DFT results

1. SrAl2Sb2O7 (space group R32): HSE06 computed smallest direct gap 4.71 eV
2. MnIr2Ga2 (space group P-3m1): r2SCAN largest atomic magnetic moment 3.57 μB, μ0M 0.00 T, magnitude of the spin polarization at the Fermi level 0.00 %, FM stabilisation energy against the most favourable competing order -124 meV per magnetic atom